Simulation summary

Task: estimate the DFT (r2SCAN) result for a Zn atom (bonded to 4 O; 3.53 Å from the defect) at interstitial H (charge +1; as a hydroxyl; nearest metals In at 2.6 Å, Zn at 2.6 Å, In at 2.6 Å, Ga at 2.7 Å and Zn at 2.9 Å) in amorphous InGaZnO4 (cooled at 3 K/ps) (remark: not checked against measurements; a learned potential made the glass; includes a lasting rearrangement of the glass; without the cell's charged background, about 0.2 eV higher per unit of positive charge; with the core hole its sign may differ).
Answer: initial-state Zn 1s binding energy relative to the average for zinc in the defect-free film -0.37 eV and change in the atom's initial-state Zn 1s binding energy on introducing the defect -0.06 eV